## Co7Nb4Ti2 (R3m), Al_Ti (15-fold site), 1/8 substitution
r²SCAN results
remark: doubtful
density of states within about 0.4 eV of the Fermi energy: 1.057 states/eV per atom
spin polarisation in the vicinity of the Fermi level: -8.87 %
total spin magnetic moment of the cell: 25.05 μ_B
largest single-site spin moment (m_max): 1.817 μ_B

## Pt5Co3 (P4/mmm)
DFT-LDA results
density of states within about 0.4 eV of the Fermi energy: 1.188 states/eV per atom
spin polarisation in the vicinity of the Fermi level: -44.31 %
largest single-site spin moment (m_max): 1.916 μ_B

## Nb2PdSe3S3 (Cm)
optB88-vdW results
density of states within about 0.4 eV of the Fermi energy: 0.196 states/eV per atom

## PtCo5MoTa (Amm2), Zr_Ta, 16.7% Zr doping
r²SCAN results
density of states within about 0.4 eV of the Fermi energy: 0.670 states/eV per atom
spin polarisation in the vicinity of the Fermi level: -11.07 %
total spin magnetic moment of the cell: 21.09 μ_B
largest single-site spin moment (m_max): 1.096 μ_B

## In3NiRh2Mg3 (P-62m), neutral Ni_Rh, simulation box of 27 atoms
r²SCAN results
density of states within about 0.4 eV of the Fermi energy: 0.453 states/eV per atom

## LaBa3S4 (P2/c), neutral Va_Ba (site 3 of 3), simulation box of 32 atoms
GGA-PBEsol results
density of states within about 0.4 eV of the Fermi energy: 0.233 states/eV per atom

## Ni6BSi2 (P31m)
optB88-vdW results
density of states within about 0.4 eV of the Fermi energy: 0.473 states/eV per atom

## W3Hf3C4Si2 (P3m1), Nb_Hf (site 2 of 3), 16.7% Nb doping
MS-B86bl results
density of states within about 0.4 eV of the Fermi energy: 0.412 states/eV per atom

## InHg10Ba3 (C2/m), Au_Hg (10-fold site), 1/20 substitution
BEEF-vdW results
density of states within about 0.4 eV of the Fermi energy: 0.528 states/eV per atom

## Ir4La2MgSi3 (C222), Ru_Ir (site 2 of 3), 1/12 substitution
GGA-PBEsol results
density of states within about 0.4 eV of the Fermi energy: 0.530 states/eV per atom

## CuSc4C2Sb (P-6m2), Sn_Sb, 1/4 substitution
r2SCAN+rVV10 results
remark: doubtful: the cells may differ in a second way, such as a distortion that only some of them made, so their differences needn't come from the stated change
density of states within about 0.4 eV of the Fermi energy: 0.463 states/eV per atom

## Sn2ReMoS8 (P-6m2), Bi_Mo, 1/4 substitution
r2SCAN+rVV10 results
remark: doubtful: the cells may differ in a second way, such as a distortion that only some of them made, so their differences needn't come from the stated change
density of states within about 0.4 eV of the Fermi energy: 0.209 states/eV per atom

## ordered Mg2.5Zn0.5Ga (P63/mmc), Ca_Mg (4-fold site), 1/30 substitution
GGA-PBEsol results
density of states within about 0.4 eV of the Fermi energy: 0.295 states/eV per atom

## CdSe (Fm-3m), Te substituting for Cd, 1 in 16
DFT-LDA results
density of states within about 0.4 eV of the Fermi energy: 0.147 states/eV per atom

## Ni16La7 (Fmm2), Co_Ni (6-fold site), 1/32 substitution
GGA-PBEsol results
density of states within about 0.4 eV of the Fermi energy: 0.677 states/eV per atom

## VRh (P4/mmm), Co substituting for V, 1 in 16
r²SCAN results
remark: doubtful: the cells may be in different spin or electronic states, so their differences needn't come from the stated change
density of states within about 0.4 eV of the Fermi energy: 0.970 states/eV per atom

## Al5GaCo6 (Cmmm)
OFR2 results
density of states within about 0.4 eV of the Fermi energy: 0.508 states/eV per atom

## Hf4NiAl (I422), neutral Hf-on-Ni antisite, 24-atom cell
TASK results
density of states within about 0.4 eV of the Fermi energy: 0.831 states/eV per atom

## HgPd5Se (P4/mmm), Te_Se, 1/4 substitution
optPBE-vdW results
density of states within about 0.4 eV of the Fermi energy: 0.381 states/eV per atom

## Al4Ga4N5As3 (Cm), neutral Ga_As (next to 4 Ga), simulation box of 32 atoms
HSE03 results
density of states within about 0.4 eV of the Fermi energy: 0.083 states/eV per atom

## Zr5C3N2 (C2/m), Mo_Zr (site 3 of 3), 1/15 substitution
DFT-LDA results
density of states within about 0.4 eV of the Fermi energy: 0.262 states/eV per atom

## Sb2AsS2 (C2/m), Cd substituting for As, 1 in 6
rVV10 results
density of states within about 0.4 eV of the Fermi energy: 0.158 states/eV per atom

## VTi2ZrSi8 (Amm2)
HISS results
density of states within about 0.4 eV of the Fermi energy: 0.259 states/eV per atom

## Sc5SbTe5 (P-1), neutral Te vacancy (site 1 of 3), 33-atom cell
GGA-PBEsol results
density of states within about 0.4 eV of the Fermi energy: 0.565 states/eV per atom